First-principles data

- SrSnZnSb₂ (strontium tin zinc antimonide) (Cmc2₁, no. 36): OFR2 (remark: doubtful: it includes the strain energy of another functional's geometry) formation energy -0.43 eV per atom
- intermetallic Nb₂VAu₂ (I4/mmm, no. 139), neutral vanadium antisite on the gold site, 25-atom cell, from the pure elements: optPBE-vdW (remark: doubtful: it includes the strain energy of another functional's geometry) formation energy 0.97 eV
- ZrTi2SnSe8 (P2/m): DFT (LDA) (remark: doubtful: it includes the strain energy of another functional's geometry) formation energy -0.98 eV per atom
- MgS₄Se₄Zn₇ (P1, no. 1): hybrid DFT (HSE06) calculated widest gap near the Fermi level 2.831 eV, calculated gap between filled and empty levels 2.831 eV
- hcp hafnium (P6₃/mmc, no. 194), (0001) face, 15.0 Å film: DFT-PBEsol work function 4.42 eV; vs expt.: Hf (hcp, P63/mmc): work function = 3.9 eV (photoemission)
- Al₂B₂CaO₇ (R32, no. 155), Cd_Al, 1 in 8: DFT-PBEsol calculated widest gap near the Fermi level 4.259 eV, calculated gap between filled and empty levels 0.072 eV
- KNaEuNbO5 (P4/nmm), W substituting for Nb, 1 in 4: DFT (r2SCAN) calculated widest gap near the Fermi level 1.715 eV, calculated gap between filled and empty levels 0.000 eV
- intermetallic Sr₂AuBi, film with its surfaces parallel to the (110) planes, about 8 Å thick, with As for the outermost Bi: hybrid DFT (HSE06) calculated band gap 0.42 eV
- ThPtAl (P-62m), (10-10) surface, 12.5 Å film: DFT-PBEsol surface energy 1.67 J/m²
- intermetallic Ti₄Cu₃ (P6/mmm, no. 191): EAM (force field) shear modulus (Hill average) 33.89 GPa, Young's modulus (Hill average) 91.98 GPa, elastic constant C11 200.5 GPa, elastic constant C12 88.61 GPa, elastic constant C13 46.81 GPa, elastic constant C33 203.5 GPa
- MgTi₂C (magnesium titanium carbide) (R-3m, no. 166), N_C, 1 in 7: DFT-PBEsol density of states within about 0.4 eV of the Fermi level 0.624 states/eV per atom
- Lu2VBiO8 (I-4): DFT (r2SCAN) formation energy -2.68 eV per atom
- intermetallic PdNi₂ (Immm, no. 71), (100) face, 6.5 Å film: DFT (r2SCAN) work function 4.38 eV
- intermetallic Fe₄CoPd₂Ni (P4mm, no. 99), (110) face, 7.5 Å film: DFT-PBEsol mean distance to the nearest neighbour 2.446 Å, distance between the film's outermost nuclei 5.789 Å, shortest distance between two atoms 2.314 Å
- rock salt strontium polonide: PBEsol+SOC (remark: doubtful: it includes the strain energy of another functional's geometry) formation energy -1.36 eV per atom
- HfZr₂TiO₈ (hafnium zirconium titanium oxide) (Imm2, no. 44), (010) face, 10.1 Å film: hybrid DFT (HSE06) (remark: doubtful: a label or description may not fit the structure that was computed) calculated smallest direct gap 3.811 eV
- intermetallic NbMo₆ (R-3m, no. 166), (0001) face, 12.7 Å film: PET-MAD-S 1.6 (machine-learned potential) surface energy 3.33 J/m²
- Ga₄AlSb₅ (gallium aluminum antimonide) (I-4, no. 82), (100) face, 14.5 Å film: HISS ionization energy 5.24 eV
- Zr₃NbC₄ (zirconium niobium carbide) (Cmmm, no. 65): DFT (r2SCAN) lattice constant a 6.579 Å, lattice constant b 9.285 Å, lattice constant c 3.287 Å
- vacancy-ordered double perovskite rubidium hexaiodotellurate (P4/mnc, no. 128), V_Te×, 36-atom cell: hybrid DFT (HSE06) (remark: doubtful: the cell, or its vacuum, may be too small for this result) mean outward shift of the defect site's first shell of neighbours -0.229 Å, largest shift of a host atom 1.408 Å
- hexagonal terbium sesquioxide, (0001) face, 5.8 Å film: hybrid DFT (HSE06) ionization energy 6.49 eV
- L21 AlNi₂Sc, Co_Ni, 1 in 16: PET-OMat-S (machine-learned potential) substitution energy 0.30 eV
- intermetallic CaY₂Pd (P4/mmm, no. 123), V_Pd×, 32-atom cell, from the pure elements: PET-MAD-S 1.6 (machine-learned potential) formation energy 2.32 eV
- intermetallic IrCoNiAl₃ (Amm2, no. 38): DFT-PBEsol calculated band gap 0.00 eV